Formula  Symmetry  Case  Theory  Remark  Result
a single Sn adatom on bare α-Al2O3(0001)  -  -  DFT (PBEsol)  the same calculation in r2SCAN+rVV10 missed its lab check on barriers  lowest hopping diffusion barrier 0.382 eV
gas-phase dissociative ionization e⁻ + MoO2Cl(NMe2) → MoO2Cl + NMe2⁺ (rearranged) + 2 e⁻  -  -  ωB97M-V//ωB97X-D3(BJ)  not checked against measurements  0 K thermochemical threshold energy 9.30 eV
NiSi  No. 62  O trapped at a vacancy of Si, O with 1 Si and 3 Ni neighbors  DFT (r2SCAN)  -  shortest oxygen-silicon distance 1.73 Å; shortest oxygen-nickel distance 1.98 Å; O–vacancy distance (vacancy on the nearest ideal Si site) 1.44 Å
amorphous Ga2O3  -  Ga atom (bonded to 5 O; 3.71 Å from the defect) at an O vacancy with one H 2.4 Å away (charge -1; as H on metal; the missing O was bonded to 4 Ga; the metals nearest to the vacant site are Ga at 1.2 Å, Ga at 1.5 Å, Ga at 3.2 Å, Ga at 3.4 Å and Ga at 3.4 Å)  DFT (r2SCAN)  not checked against measurements; a learned potential made the glass; metals trap two of the electrons; without the cell's charged background, about 0.2 eV higher per unit of positive charge; with the core hole its sign may differ  Ga 1s binding energy shift in the initial-state approximation, relative to the Ga mean in the pristine film -0.50 eV; initial-state ΔBE(Ga 1s) vs. the same atom without the defect -0.30 eV
In_3/GaAs(110) (clean surface)  -  most stable configuration found, no reaction with the surface  r²SCAN+rVV10  this method missed its lab check; the flat form isn't level  binding energy per atom relative to isolated adatoms (positive = bound) 0.23 eV; dissociation energy for loss of one atom as an isolated adatom 0.43 eV; per-atom atomisation energy of the adsorbed cluster into gas-phase atoms, leaving the clean slab 2.30 eV
Si(100)-(2×1):F with one F on each dimer atom  -  etch step (*Si)2(*SiF)SiF + F(g) → (*Si)(*SiF)SiF2 + *Si• (F• breaking the Si-Si back bond; biaxially strained by -2%), 1.14 nm² supercell  r²SCAN+rVV10  its electronic state is in doubt  ΔZPE of reaction (separated reactants → product) 0.04 eV
oxygen vacancy in amorphous indium–silicon–zinc oxide (In:Si:Zn atomic ratio 3:1:2)  -  averaged over sites  hybrid DFT (HSE06)  a learned potential made the glass; not checked against measurements; the RPA puts such levels lower in energy; leaves out sites that trap nothing, so probably too deep for the whole film; some of its traps are shallow in r2SCAN, and may ionise in a larger cell  (+2/0) thermodynamic transition level below the conduction band edge -0.22 eV; (+2/0) charge transition level below the conduction band minimum, after any downhill hop in each charge state -0.25 eV; +2/0 charge transition level below the conduction-band edge, without any site change between charge states 0.01 eV
2H-phase MoS2 (P63/mmc) with 1.56% N-for-S substitution (dopant concentration 5.8×10²⁰ cm⁻³)  -  periodically doped bulk layered solid, neutral dopants, cell held at the pristine r2SCAN+rVV10 size and shape, no spin-orbit interaction  TASK on r²SCAN+rVV10 geometries  the same calculation in HSE06 missed its lab check  optical effective mass of the undoped host at the same hole concentration in the rigid-band approximation 0.811 m_e; unscreened plasmon energy of the undoped host at matched hole density in the rigid-band approximation (RBA) 0.990 eV
amorphous In-Ga-Zn-O (In:Ga:Zn = 2:1:2)  -  O atom (bonded to 2 In and 1 Zn; 3.45 Å from the defect) at an O vacancy (charge 0; the missing O was bonded to 1 In, 1 Ga and 1 Zn; nearest metals Ga at 1.6 Å, In at 1.6 Å, Zn at 2.0 Å, In at 3.3 Å and Zn at 3.4 Å)  DFT (r2SCAN)  such values missed their lab check; a learned potential made the glass; the sign means little, as η is near 1  C_Q(¹⁷O) -3.16 MHz; electric field gradient asymmetry parameter 0.96
dissociation step *CH3OH → *CH3 + *OH on Cl/Rh(211) with 5.6 Cl atoms per nm² already on the surface  -  supercell area of 1.07 nm²  harmonic transition-state theory on RPBE//rev-vdW-DF2  -  log10 k_fwd (s⁻¹) at 200 °C -9.8; log10 k_fwd (s⁻¹) at 300 °C -5.9; log10 k_fwd (s⁻¹) at 400 °C -3.2; log10 of the reverse reaction rate per site in s⁻¹ at unit coverages and 300 °C -2.7; log10 of the probability of reaction per impinging gas molecule at 300 °C, provided the layer does not block it -23.2
homogeneous gas reaction in which WF6 and GeH4 swap ligands to yield WHF5 and GeH3F  -  -  ωB97M-V//ωB97X-D3(BJ)  not checked against measurements  enthalpy of reaction at 298 K 115.6 kJ mol⁻¹; reaction Gibbs free energy (T = 100 °C, p = 1 bar) 96.7 kJ mol⁻¹; reaction Gibbs free energy (T = 200 °C, p = 1 bar) 92.1 kJ mol⁻¹; reaction Gibbs free energy (T = 300 °C, p = 1 bar) 87.6 kJ mol⁻¹; reaction Gibbs free energy (T = 400 °C, p = 1 bar) 83.2 kJ mol⁻¹
V_In near the HfO2/In-terminated InAs(001) interface  -  6.7 Å into the InAs from interface 2, the lower cation-terminated (001) face of InAs against HfO2, at a site bonded to 4 As  TASK  one site in one model; a metastable level in HSE06; the same calculation in HSE06 missed its lab check  (-2/-3) charge transition level above the VBM of InAs 0.52 eV
amorphous In-Ga-O with In:Ga = 2:1  -  O vacancy holding two H (charge +2)  DFT (r2SCAN)  not checked against measurements; a learned potential made the glass; without the cell's charged background, about 0.2 eV higher per unit of positive charge; with the core hole its sign may differ; some sites include a lasting rearrangement of the glass  ΔBE(O 1s) (initial state, with defect minus without for the same atoms, mean over non-OH O at r ≤ 4 Å from the defect, 8-site average) 0.15 eV; initial-state O 1s binding energy shift (averaged over non-hydroxyl O within 4 Å of the defect, relative to the same atoms in the defect-free structure, minimum of 8 sites) 0.09 eV; initial-state O 1s core-level shift (CLS) in binding energy, averaged over non-OH O within a 4 Å radius of the defect versus the same atoms in the pristine host, highest among 8 defect sites 0.19 eV
MgZn3Se4  P-43m  Sb on Se's site, an ordered alloy  hybrid DFT (HSE06)  -  shortest Sb–Zn separation, defect charge 0 2.57 Å; displacement of Sb from the lattice site in charge state 0 0.13 Å
reaction Pt(CH3)2(CO)2(g) → Pt(s) + 1/3 C2H2(g) + 2 CO(g) + 4/3 CH4(g)  -  -  RPBE//rev-vdW-DF2  this method missed its lab check, putting depositions too far uphill  reaction energy without zero-point or thermal corrections 0.82 eV; Gibbs free energy change at 200 °C for gaseous reactants and products each at 1 bar -0.93 eV; Gibbs free energy change at 300 °C for gaseous reactants and products each at 1 bar -1.26 eV; Gibbs free energy change at 400 °C for gaseous reactants and products each at 1 bar -1.58 eV
AlN  -  Ca–Sc defect pair (Ca_Al–Sc_Al), charge 0, spin 1/2, about C1 symmetry, nucleus: Sc with 5 N at 2.01 to 2.88 Å, part of the defect, 4.0 Å from the atom with the most spin  PBEsol on HSE06 geometries  -  spin density integrated over the atom's Voronoi cell 0.003 electrons
elementary step Ru(CH3CH(CH2)CH3)Cl(CO)3* → RuCl(CO)3* + CH3CH(CH2)CH3* over Al–Ru-terminated RuAl(110)  -  -  RPBE//rev-vdW-DF2  a ligand is bound by another atom than usual; only an estimate, as no saddle converged  intrinsic activation energy of the surface step, from the adsorbed reactant 1.90 eV
ZnO:I (P6_3mc, N_I = 5.9×10²⁰ cm⁻³, substitutional on 1.39% of the O sublattice)  -  neutral dopants in a periodic supercell, undoped r2SCAN lattice parameters, without SOC  LAK on r²SCAN geometries  not checked against measurements  Fermi energy referenced to the CBM (RBA, dopant-free host, same electron density) 0.835 eV; N(EF) of the undoped host with rigid bands filled to the same electron concentration 1.4e+21 per eV per cm³
GaP  No. 216  interstitial Zn at the P core of the Lomer edge dislocation, Burgers vector 1/2⟨110⟩, line along ⟨110⟩, glide plane (001), core structure: 5/7 ring, one defect per 15.4 Å of line  dielectric-dependent r²SCAN hybrid on r²SCAN geometries  the same calculation in r2SCAN missed its lab check in Si; may be much too strong, as the cell's other dislocations add to the shear; the crystal between the cell's cores is strongly sheared  Eb to the dislocation (Eb > 0 attractive), EF at midgap, q_core = 0, q_bulk = +2 1.58 eV
unsupported 10-cation-layer (110) film of zinc-blende ZnO (space group F-43m)  -  indexed with a = 4.5 Å, b = 4.5 Å, c = 4.5 Å, (2×2) slab, each surface with 3 adsorbed H2O per 58 Å²  r²SCAN on r²SCAN+rVV10 geometries  not checked against measurements; sensitive to the arrangement of H  absolute difference in E_vac between the top and bottom surfaces 0.00 eV
LiF(100) surface  -  ligand transfer F* + AlCl(CH3)2 → Cl* + AlF(CH3)2, which hands Cl to a top Li atom (originally bonded to 5 F), 1.18 nm² supercell  r²SCAN+rVV10  this method missed its lab check on barriers; no saddle was found  intrinsic barrier from the adsorbed state 1.52 eV
GaN  -  In–Mg defect pair (In_Ga–Mg_Ga), charge 0, spin 1/2, about C1 symmetry, nucleus: N with 2 Ga at 1.89 Å, 1 Mg at 2.03 Å and 1 In at 2.07 Å, 3.24 Å from the atom with the most spin  hybrid DFT (HSE06)  may not be the lowest state of this charge; the cell is far too small for this state; sensitive to the k-mesh  site-projected net spin of p character (PAW sphere) 0.030 electrons
bare (100) surface of TiC  -  ordered monolayer of the amine C8H19N (R-NH2 → RNH2*, R = octyl), Γ = 5.36 molecules nm⁻², 1/cell  rev-vdW-DF2  this kind of calculation missed its lab check; such tilts were far too large  chain tilt with respect to the substrate normal 23 °
ZnO:S (P6_3mc, N_S = 5.9×10²⁰ cm⁻³, substitutional on 1.39% of the O sublattice)  -  neutral dopants in a periodic supercell, undoped r2SCAN lattice parameters, without SOC  LAK on r²SCAN geometries  the same calculation in HSE06 missed its lab check  calculated doping-induced band gap change between the host-like band edges 0.029 eV